Simulation summary

When Ti_Ir in IrAl(110) (Al/Ir-terminated, site depth 4.4 Å) is calculated with rev-vdW-DF2, the height of Ti above the clean surface's top atoms is -4.26 Å, the displacement of Ti from the lattice site is 0.17 Å, the distance from Ti to the nearest Al is 2.69 Å, the distance from Ti to the nearest Ir is 2.78 Å, the Bader charge of Ti is 1.13 e and the largest displacement of a host atom is 0.18 Å.
When the Si-terminated (112) slab of tetragonal MoSi2 with Ti substituted at one Si site 0.5 Å below the surface (Ti relaxes off the site) is calculated with rev-vdW-DF2, the height of Ti above the clean surface's top atoms is 0.29 Å, the displacement of Ti from the lattice site is 1.32 Å, the distance from Ti to the nearest Si is 2.46 Å, the distance from Ti to the nearest Mo is 2.70 Å, the Bader charge of Ti is 1.07 e and the largest displacement of a host atom is 1.08 Å.